First-principles data

| Crystal | Symmetry | Case | Method | Remark | ²⁹Si isotropic hf coupling (A$_{xx}$ + A$_{yy}$ + A$_{zz}$)/3 [MHz] | b(²⁹Si) (A∥ = a + 2b) [MHz] |
|---|---|---|---|---|---|---|
| diamond cubic Si | Fd$\bar{3}$m | sulfur substitutional complexed with chlorine at an interstitial site, charge 0, spin 1/2, about Cs symmetry, nucleus: Si with 4 Si at 2.35 to 2.36 Å, 5.61 Å from the atom with the most spin, mean of 2 alike | r²SCAN on HSE06 geometries | the isotropic part lacks core polarization | -35.6 | -1.90 |